Simulation summary

SevenNet-0 (machine-learned potential) predicts that a neutral interstitial F atom (F_{i}) in Zn2CdTe3 (P3m1) (24-atom supercell, elemental reference states) has an energy of formation of -2.3 eV.

r2SCAN gives a neutral interstitial C atom (C_{i}) in NbTi3N4 (P4/mmm) (32-atom supercell, elemental reference states) (remark: doubtful: it includes the strain energy of another functional's geometry) an energy of formation of 5.1 eV.

SevenNet-l3i5 (machine-learned potential) predicts that a neutral Si vacancy (V_{Si}) in Fe2ThCSi (Cmcm) (30-atom supercell, elemental reference states) has an energy of formation of 3.1 eV.

LDA gives a neutral In vacancy (V_{In}) (site 1 of 4) in AlIn4PAs4 (Cm) (30-atom supercell, elemental reference states) an energy of formation of 3.5 eV.

AM05 predicts that neutral As on the Al site (As_{Al}) in Ga3AlAs4 (Pm-3m) (32-atom supercell, elemental reference states) (remark: doubtful: it includes the strain energy of another functional's geometry) has an energy of formation of 0.6 eV.

PBEsol predicts that a neutral Pd vacancy (V_{Pd}) (next to 10 Ni and 2 Pd) in NiPd (C2/m) (Ni-rich limit, 24-atom supercell) has an energy of formation of 1.9 eV.

revTPSS gives a neutral Si vacancy (V_{Si}) (site 2 of 5) in SnSi5C4Ge2 (P1) (24-atom supercell, elemental reference states) (remark: doubtful: it includes the strain energy of another functional's geometry) an energy of formation of -0.6 eV.

LDA gives a neutral Sn vacancy in NbSnSe4 (P-3m1) (24-atom cell, from the pure elements) an energy of formation of 3.4 eV.

PBE gives a neutral O vacancy (V_{O}) in lithium niobite (P63/mmc) (32-atom supercell, elemental reference states) (remark: doubtful: it includes the strain energy of another functional's geometry) an energy of formation of 5.8 eV.

AM05 predicts that neutral Al on the Ti site (Al_{Ti}) (site 2 of 3) in Al5Co4Ti3 (Pm) (24-atom supercell, elemental reference states) (remark: doubtful: it includes the strain energy of another functional's geometry) has an energy of formation of 0.7 eV.

MACE-MPA-0 (machine-learned potential) gives a neutral Co vacancy (V_{Co}) in NiCo2Si6 (C2/m) (36-atom supercell, elemental reference states) an energy of formation of 2.7 eV.

PBEsol gives neutral interstitial Pd (Pd_{i}) in Pd2TiZrSi4 (Pm) (32-atom supercell, elemental reference states) (remark: doubtful: the cell, or its vacuum, may be too small for this result) an energy of formation of -0.5 eV.

LAK gives a neutral Re-on-Si antisite (6-fold site) in NbReSi (P31m) (27-atom cell, from the pure elements) (remark: doubtful: it includes the strain energy of another functional's geometry) an energy of formation of 2.9 eV.

SevenNet-0 (machine-learned potential) predicts that a neutral N vacancy (V_{N}) (site 1 of 2) in beta-silicon nitride (P63/m) (Si-rich limit, 28-atom supercell) has an energy of formation of 3.4 eV.

r2SCAN gives a neutral interstitial Li atom (Li_{i}) in SnGeO4 (Cmmm) (24-atom supercell, elemental reference states) an energy of formation of 0.0 eV.

PBE predicts that neutral interstitial S (S_{i}) in NiAs-type titanium monosulfide (S-rich limit, 36-atom supercell) (remark: doubtful: it includes the strain energy of another functional's geometry) has an energy of formation of 4.4 eV.

r2SCAN gives a neutral Hf vacancy (V_{Hf}) in PdHf2 (I4/mmm) (Hf-rich limit, 27-atom supercell) an energy of formation of 3.6 eV.

PET-MAD-S 1.6 (machine-learned potential) gives a neutral Ga vacancy (V_{Ga}) (site 1 of 3) in AlGaSb2 (Cm) (36-atom supercell, elemental reference states) an energy of formation of 2.6 eV.

PBE predicts that a neutral Sn vacancy in Ba3ZrSn2O9 (P4/mmm) (30-atom cell, from the pure elements) (remark: doubtful: it includes the strain energy of another functional's geometry) has an energy of formation of 9.6 eV.

PET-OMat-S (machine-learned potential) gives a neutral O vacancy (V_{O}) (4-fold site) in A-type lanthanum oxide (La-rich limit, 30-atom supercell) an energy of formation of 0.8 eV.

SevenNet-l3i5 (machine-learned potential) predicts that a neutral interstitial Cu atom (Cu_{i}) in SnGe4Si (P3m1) (54-atom supercell, elemental reference states) has an energy of formation of 1.2 eV.

vdW-DF-C09 gives a neutral Au vacancy (V_{Au}) (site 1 of 3) in Al4Au4TaBa (P4mm) (30-atom supercell, elemental reference states) (remark: doubtful: it includes the strain energy of another functional's geometry) an energy of formation of -0.5 eV.

r2SCAN gives a neutral As vacancy (V_{As}) (site 5 of 7) in AlIn6As7 (P1) (28-atom supercell, elemental reference states) an energy of formation of 2.8 eV.

r2SCAN gives a neutral Pb vacancy (V_{Pb}) (8-fold site) in Ti2ZrPb3O9 (Pm) (30-atom supercell, elemental reference states) (remark: doubtful) an energy of formation of 4.1 eV.

r2SCAN gives neutral Zr on the Ir site (Zr_{Ir}) in IrZr2 (I4/mcm) (Zr-rich limit, 24-atom supercell) an energy of formation of 1.2 eV.

PBE+D3(BJ) predicts that a neutral Se vacancy (V_{Se}) (site 3 of 5) in Sb8Se5S7 (Pm) (40-atom supercell, elemental reference states) has an energy of formation of 1.6 eV.

r2SCAN+rVV10 gives neutral Y on the Sc site (Y_{Sc}) in InScY2N4 (I-4m2) (32-atom supercell, elemental reference states) (remark: doubtful: it includes the strain energy of another functional's geometry) an energy of formation of 0.2 eV.

WC gives a neutral As vacancy in GaAl3AsSb3 (R3m) (32-atom cell, from the pure elements) (remark: doubtful: it includes the strain energy of another functional's geometry) an energy of formation of 3.3 eV.

rev-vdW-DF2 predicts that a neutral H interstitial in PtTe2 (P-3m1) (27-atom cell, Te-rich) (remark: doubtful: it includes the strain energy of another functional's geometry) has an energy of formation of 1.0 eV.

PBEsol predicts that a neutral Ge vacancy (V_{Ge}) (4-fold site) in Ge3Si3N8 (Imm2) (28-atom supercell, elemental reference states) (remark: doubtful: it includes the strain energy of another functional's geometry) has an energy of formation of 7.8 eV.

PBE+D4 predicts that a neutral In vacancy in InAl3O6 (R3) (40-atom cell, from the pure elements) (remark: doubtful: it includes the strain energy of another functional's geometry) has an energy of formation of 7.6 eV.

PBEsol predicts that a neutral Hf vacancy (V_{Hf}) in Ta2HfC3 (P-3m1) (24-atom supercell, elemental reference states) has an energy of formation of 6.6 eV.